Computed values

Q: What does HSE06 give for InAlSe3 (Cc)?
A: The calculated minimum vertical gap between the valence and conduction bands is 2.18 eV and the calculated E_g (with SOC) is 2.14 eV.

Q: What does the study of a defect (r2SCAN, against HSE06's band edges) give for Hᵢ in Be₂Si₂SbAs₃ (C2)?
A: The defect formation energy for a midgap Fermi level, minimized over the allowed atomic chemical potentials is 1.83 eV.

Task: estimate the r2SCAN result for CsKCa6Si2As2 (R3m).
Answer: calculated minimum vertical gap between the valence and conduction bands 1.01 eV

Task: estimate the r2SCAN result for the (31-2) surface of Tc3Ge (C2/m) (slab: large).
Answer: r2SCAN-calculated nitrogen adsorption energy ΔE_N -1.65 eV, r2SCAN-calculated oxygen adsorption energy ΔE_O -1.08 eV and r²SCAN adsorption energy difference ΔE_N* − ΔE_O* -0.57 eV

Q: What does r2SCAN give for Mn3Co12Ir17B (P3m1)?
A: The G-modulus is 130 GPa and the Young's modulus of elasticity is 334 GPa.

Q: What does r2SCAN give for NiCuZn₂ (P4/mmm)?
A: The formation energy is -0.17 eV/atom.

Q: What does HSE06 give for V4WMo3O22 (P1)?
A: The calculated minimum vertical gap between the valence and conduction bands is 2.94 eV.

Task: estimate the r2SCAN+U (on a learned potential's structures, which DFT didn't relax again where its forces were small, with any size correction from that potential's own relaxations) result for Cu₃SnTa₃O₁₁ (R-3c) (ion: O, by: vacancy, directions: 1) (remark: here with no correction for the supercell's size).
Answer: O vacancy migration barrier along the lowest-energy path 0.37 eV

Task: estimate the r2SCAN result for Nb4Al4Si2C9 (P-3m1).
Answer: G-modulus 163 GPa and Young's modulus of elasticity 397 GPa

Task: estimate the HSE06 result for Rb₂Ge₂Se₅ (I-42m).
Answer: calculated electronic band gap 2.48 eV

Q: What does r2SCAN+rVV10 give for chalcopyrite In₀.₅Al₀.₅As (I-42d)?
A: The G-modulus is 36 GPa and the Young's modulus of elasticity is 92 GPa.

Task: estimate the r2SCAN+rVV10 result for GaGe₃ (I-42d).
Answer: ρ 5.24 g/cm³, energy relative to competing phases 90 meV per atom, energy of cohesion 3.71 eV/atom and electronic density of states at the Fermi level N(E_F) 0.46 per eV per atom

Q: What does r2SCAN give for Hf₇Ta₅N₁₈ (P3) (remark: the magnetic order is undecided)?
A: The net spin moment is 0.03 μB/atom.

Task: estimate the the study of adsorption in HSE06+D4 (starting from r2SCAN's structures) result for a (20-1) slab of cerium brannerite (CeTi₂O₆).
Answer: E_ads(H) from HSE06+D4 -1.31 eV

Task: estimate the LDA result for BaCa7N4 (P21/m).
Answer: net spin moment 0.00 μB/atom

Task: estimate the r2SCAN result for ZrZnTl (P6₃/mmc).
Answer: G-modulus 56.9 GPa and Young's modulus of elasticity 144 GPa